Task: estimate the PET-OMat-S (machine-learned potential) result for CdLi$_{2}$I$_{4}$ (space group I-42m, No. 121).
Answer: formation energy from the elements -1.1 eV per atom

Q: What does LDA give for CuAlSTe (space group Cc) (+3% biaxial strain in the (001) plane, other dimensions held)?
A: The calculated min. direct gap is 0.824 eV.

Task: estimate the r2SCAN+D3(BJ) result for Zn$_{3}$Mg$_{3}$S$_{2}$Se$_{2}$Te$_{2}$ (space group P1, No. 1).
Answer: m$_{e}$* 0.19 m0

Task: estimate the HSEsol result for Mg2YSi2 (space group P4/mmm) (-0.8% biaxial strain in the (001) plane).
Answer: lowest ω$_{opt}$(Γ) (< 0 if imaginary) 156.3 cm^-1

Q: What does HSE06+D3(BJ) give for CaS$_{2}$O$_{6}$ (space group R3, No. 146) (remark: doubtful)?
A: The reciprocal of the direction-averaged inverse hole effective mass is 2.359 m0.

Q: What does HSE06 give for YNiC2 (space group Amm2) (remark: doubtful: it includes the strain energy of another functional's geometry)?
A: The formation energy from the elements is -0.4 eV per atom.

Q: What does r2SCAN give for AgCsSe (space group P4/nmm, No. 129)?
A: The mean atomic volume is 31 A^3/atom.

Task: estimate the r2SCAN+SOC result for Li₂PRbS₄ (space group I-42m, no. 121).
Answer: formation energy from the elements -1.1 eV per atom